{"compound": "Cs2Rb3PuO6", "space_group": "#12", "method": "r2SCAN meta-GGA", "nearest neighbours (Pu–O) [Å]": 2.02, "nearest neighbours (Rb–O) [Å]": 2.77, "nearest neighbours (Cs–O) [Å]": 3.00}